DFT results

At the r2SCAN meta-GGA level, NH<sub>4</sub>At (Imm2) (+2% biaxial strain in the (001) plane) (remark: without LO-TO splitting) shows a highest zone-center phonon of 3430 cm-1.

According to DFT-LDA, Ba<sub>2</sub>AgCu (R3m) (-2% biaxial strain in the (11-20) plane) has a density of states within about 0.2 eV of the Fermi level of 0.531 states/eV per atom, a mean Fermi velocity of 4.436 10⁵ m/s, an energy relative to the unstrained cell of 3.339 meV/atom and a mean in-plane stress, positive in tension of -0.778 GPa.

At the optB86b-vdW+SOC level, VAuGa (P-62m) (on the lattice of VIrGa) shows a density of states within about 0.2 eV of the Fermi level of 0.966 states/eV per atom, a largest spin moment on one atom of 1.010 μB and a largest orbital moment on one atom, in size of 0.025 μB.

At the r2SCAN meta-GGA level, CdHgZnSe<sub>3</sub> (Cm) shows a density of 6.319 g/cm³, a mean distance to the nearest neighbour of 2.554 Å, a lattice constant a of 22.15 Å, a lattice constant b of 4.229 Å, a lattice constant c of 7.308 Å and a β of the conventional cell of 109.2 °.

At the rSCAN level, Al<sub>2</sub>Se<sub>2</sub>Te (I4<sub>1</sub>md) shows an electron effective mass of 0.42 m_e.

According to DFT (PBEsol), Cs6Au2I3Br (C2) has a static dielectric constant of 6.3.

At the DFT-LDA level, Ca<sub>2</sub>Co<sub>2</sub>BSi (Immm) (-3% biaxial strain in the (100) plane, other dimensions held) shows a density of states within about 0.2 eV of the Fermi level of 0.448 states/eV per atom, an energy relative to the unstrained cell of 21.81 meV/atom and a mean in-plane stress, positive in tension of -7.490 GPa.

According to SCAN+rVV10, Hg<sub>2</sub>Cd<sub>3</sub>S<sub>2</sub>Te<sub>3</sub> (R3m) (remark: doubtful: it includes the strain energy of another functional's geometry) has a formation energy of -0.35 eV/atom.

At the DFT-LDA level, SrTl (Pm-3m) shows a formation energy of -0.53 eV/atom.

According to TM, Cu2Sb-type MnAlGe (P4/nmm) (at 20 GPa) has a magnetic moment of 0.66 μB/atom. When MnAlGe (Cu2Sb type, P4/nmm) at ambient pressure is measured, the saturation moment per atom is 0.567 μB (spontaneous moment).

According to mBEEF, CrNi<sub>4</sub> (I4/m) has a density of states within about 0.4 eV of the Fermi level of 1.278 states/eV per atom.

According to HSE06 hybrid DFT, Mg3CdZn2O6 (P3m1) (remark: doubtful: it includes the strain energy of another functional's geometry) has a formation energy of -2.04 eV/atom.

According to optB86b-vdW, HfMoPt<sub>4</sub> (Pmmm) (remark: doubtful: it includes the strain energy of another functional's geometry) has a formation energy of -0.69 eV/atom.

According to HSE06 hybrid DFT, Ag<sub>2</sub>ZnSiSe<sub>2</sub>S<sub>2</sub> (C2) has a theoretical band gap of 2.37 eV.

According to DFT (PBEsol), YSbO3 (R3m) has an elastic Debye temperature of 284.4 K.

According to PET-OMat-S (machine-learned potential), TiPtNiAl (F-43m) has a bulk modulus of 175 GPa.

According to SCAN, Sc<sub>2</sub>TiGaC (P4/mmm) (remark: doubtful: it includes the strain energy of another functional's geometry) has a formation energy of -0.75 eV/atom.

At the r2SCAN meta-GGA level, TaZrWMo (P4mm) shows a theoretical band gap of 0.00 eV.

At the MACE-MPA-0 (machine-learned potential) level, D022 vanadium trialuminide (I4/mmm) (+0.5% biaxial strain in the (110) plane) shows a volume of 14.4 Å³/atom.

At the SOGGA level, Cs<sub>2</sub>K<sub>2</sub>ZnAs<sub>2</sub> (R-3m) (on the lattice of Cs2K2ZnSb2) shows a theoretical band gap of 0.46 eV.

At the DFT (PBEsol) level, In3Au3AlAs7 (R3m) shows a density of 6.954 g/cm³, a mean distance to the nearest neighbour of 2.525 Å, a lattice constant a of 4.175 Å, a lattice constant c of 70.57 Å and a mean distance from the Au site to its 4 nearest neighbours of 2.498 Å.

According to r²SCAN+D3(BJ)-ATM, TiPt<sub>2</sub>S<sub>3</sub>Se<sub>3</sub> (Cm) (-2.25% biaxial strain in the (001) plane) has a theoretical band gap of 0.51 eV.

At the MACE-MPA-0 (machine-learned potential) level, ZrTaRu<sub>2</sub> (Fm-3m) shows a formation energy of -0.46 eV/atom.

At the TASK level, LaSc2In3N6 (P3m1) shows a theoretical smallest direct gap of 1.767 eV.